Calculated properties

wurtzite aluminum nitride (P63mc), -2.4% isotropic strain within the (11-20) plane by HSE06 hybrid DFT => calculated smallest direct gap 5.802 eV [measured: unstrained AlN (wurtzite, P63mc): band gap 5.9 eV (300 K)]
KCd4Sb3 (P4/mmm) by LC-ωPBE => calculated smallest direct gap 4.162 eV
Ba4As2HBr (R-3m) by DSH => calculated smallest direct gap 2.575 eV
ordered CsNaSe0.5Te0.5 (P4mm) by r2SCAN meta-GGA => calculated smallest direct gap 2.647 eV